r²SCAN run on NbMn2 in P63/mmc, (10-12) surface plane finished: surface energy γ = 2.47 J m-2